crystal & system & method & result \\
\hline
gaseous InMe2(NMe2) & - & PBE0-D3(BJ) & In-C distance (centre to ligand) 2.149 Å; In-N distance (centre to ligand) 2.035 Å; intrinsic atomic orbital charge on the central In 0.97 e; Bader charge on the central In 1.32 e \\
gaseous InMe2(NHMe) & name: dimethyl(methylamido)indium & ωB97X-D3(BJ) & In-C distance (center to ligand) 2.139 Å; In-N distance 2.021 Å; C-In-C angle 132 degrees; smallest C-In-N angle 113 degrees; largest C-In-N angle 115 degrees \\
the product complex of the gas-phase ligand exchange In(CH3)3 + AlH3 → InH(CH3)2 + AlH2(CH3) & singlet & ωB97X-D3(BJ) & In-C distance (bond that the reaction breaks) 4.04 Å; In-C Mayer bond order (bond that the reaction breaks) 0.00; Al-H distance (bond that the reaction breaks) 1.73 Å; Al-H Mayer bond order (bond that the reaction breaks) 0.58; In-H distance (bond that the reaction forms) 1.96 Å; In-H Mayer bond order (bond that the reaction forms) 0.35 \\
gaseous InMe(OEt)⁺ & singlet, cation of: ethoxo(methyl)indium & ωB97X-D3(BJ) & In-C distance (center to ligand) 2.073 Å; In-O distance 1.896 Å; C-In-O angle 173 degrees \\
gaseous InMe2(OCH2CF3) & - & PBE0-D3(BJ) & In-C distance (centre to ligand) 2.138 Å; In-O distance (centre to ligand) 2.038 Å; intrinsic atomic orbital charge on the central In 1.12 e; Bader charge on the central In 1.40 e \\
gaseous InMe(OMe)2⁺ & doublet, cation of: dimethoxo(methyl)indium & ωB97X-D3(BJ) & In-C distance (center to ligand) 2.080 Å; shortest In-O distance (center to ligand) 1.916 Å; longest In-O distance (center to ligand) 2.291 Å; smallest C-In-O angle 105 degrees; largest C-In-O angle 167 degrees; O-In-O angle 88 degrees \\
gaseous InEtCl2 & - & PBE0-D3(BJ) & In-C distance (centre to ligand) 2.145 Å; In-Cl distance (centre to ligand) 2.332 Å; intrinsic atomic orbital charge on the central In 0.98 e; Bader charge on the central In 1.43 e \\
intermediate of the gas-phase ligand exchange InCp + AlCl3 → InCl + AlCpCl2 & singlet spin state, old bonds retained alongside the new & ωB97X-D3(BJ) & In-C distance (bond that the reaction breaks) 3.01 Å; In-C Mayer bond order (bond that the reaction breaks) 0.30; Al-Cl distance (bond that the reaction breaks) 2.19 Å; Al-Cl Mayer bond order (bond that the reaction breaks) 0.87; In-Cl distance (bond that the reaction forms) 2.74 Å; In-Cl Mayer bond order (bond that the reaction forms) 0.34 \\